At the vdW-DF-C09 level, Hg_Al (8-fold site) in Al2Co2Ir2MnHf (P-4m2, #115) (sublattice concentration 1/8) shows a near-Fermi-level density of states (DOS, window half-width ≈ 0.4 eV) of 0.372 states/eV per atom, a spin polarization near EF of 47.54 %, a total spin magnetic moment of the cell of 19.13 Bohr magnetons and a largest atomic spin magnetic moment of 3.179 Bohr magnetons.

According to r2SCAN+SOC, v_Pt^{0} in Al2Cu2PtRhTi2 (P-4m2, #115) (supercell of 32 atoms) has a near-Fermi-level density of states (DOS, window half-width ≈ 0.4 eV) of 0.589 states/eV per atom.

At the HSEsol level, AlGa2NAs2 (P3m1, #156) shows a near-Fermi-level density of states (DOS, window half-width ≈ 0.4 eV) of 0.054 states/eV per atom.

At the r²SCAN level, a neutral Sb vacancy in La2YSb2 (P4/mbm) (30-atom cell) shows a near-Fermi-level density of states (DOS, window half-width ≈ 0.4 eV) of 0.952 states/eV per atom.

According to HSE12s, Nb2Ni2GeSi (Pmc21) has a near-Fermi-level density of states (DOS, window half-width ≈ 0.4 eV) of 0.423 states/eV per atom.

According to PBEsol, Bi_Si in WHfSi (Pnma, #62) (sublattice concentration 1/8) has a near-Fermi-level density of states (DOS, window half-width ≈ 0.4 eV) of 0.458 states/eV per atom.

At the optB88-vdW level, Ge_Si in CrB-type ZrSi (sublattice concentration 1/12) shows a near-Fermi-level density of states (DOS, window half-width ≈ 0.4 eV) of 0.352 states/eV per atom.

According to HSE06, MgCu2 (P63/mmc) has a near-Fermi-level density of states (DOS, window half-width ≈ 0.4 eV) of 0.298 states/eV per atom.